PBE run on Ta2AsP (space group Imm2, orthorhombic) finished: bulk modulus B_0 = 189 GPa
PBE run on CoRu (space group P4/mmm), (110) surface, 3.6 Å film finished: vacuum work function = 4.3 eV
LDA run on Ge3C (space group P3m1, trigonal) finished: DOS within ~0.4 eV of E_F = 0.201 states/eV per atom
SCAN run on InAlSb2(11-20) slab (space group P3m1, trigonal), 8.9 Å slab finished: ionisation energy = 5.1 eV
HSE06@PBE run on CaMgGe(110) slab (space group F-43m, cubic), 19.2 Å slab finished: conduction band minimum below the vacuum level = 2.8 eV
PET-OMat-S+D3(BJ) (machine-learned potential) run on α-germanium(IV) nitride, neutral nitrogen-site vacancy (site 2 of 4), 28-atom cell, N-rich growth conditions finished: formation energy = 2.6 eV
revPBE run on Ni2Al5(110) slab (space group C2/m, monoclinic), 10.6 Å slab (remark: doubtful: it includes the strain energy of another functional's geometry) finished: surface formation energy = 1.2 J/m^2
HSE06 run on GeSiN2O (space group Cm), (010) surface, 6.0 Å film finished: conduction band minimum below the vacuum level = 4.3 eV
GFN1-xTB (tight binding) run on NbMoS2Se2 (space group P3m1), W substituting for Mo, 1 in 4 (remark: doubtful: it relaxed to a cell whose proportions differ from the given one's by over 8%) finished: DOS within ~0.4 eV of E_F = 0.529 states/eV per atom
PBEsol run on BaTi2As2O (space group P4/mmm), neutral As-on-Ti antisite, 24-atom cell finished: average outward displacement of the defect's nearest neighbors = 0.065 angstrom, maximum host-atom displacement = 0.065 angstrom
LDA run on WGe2 (tungsten digermanide) (space group I4/mmm, tetragonal), (110)-oriented surface, 14.0 Å slab finished: vacuum work function = 4.7 eV
PET-OMat-S (machine-learned potential) run on CeMn2Ge2(100) slab (space group I4/mmm, tetragonal), 7.9 Å slab finished: surface formation energy = 1.5 J/m^2
PBEsol run on TaVN2(11-20) slab (space group P-6m2, hexagonal), 8.5 Å slab finished: nearest-neighbor distance averaged over all atoms = 2.032 angstrom, z_max − z_min of the slab's atomic positions = 7.072 angstrom, minimum interatomic distance = 1.906 angstrom
PBE+D3(BJ) run on Sb4S4BrI3 (space group Pm, monoclinic), arsenic-on-sulfur substitution (site 3 of 4), 1/8 substitution finished: lattice parameter a = 8.432 angstrom, lattice parameter b = 4.008 angstrom, length of lattice vector c = 10.09 angstrom, ⟨d_NN⟩ (dopant site, 3-fold coordination) = 2.739 angstrom, change in cell volume per atom = 0.726 %
PBE run on Ti2SeS(100) slab (space group Imm2, orthorhombic), 8.4 Å slab finished: vacuum work function = 3.8 eV
PBE+D3 run on Cd6TeS3Se2 (space group Cm, monoclinic) (remark: doubtful: it includes the strain energy of another functional's geometry) finished: E_f = -0.6 eV atom⁻¹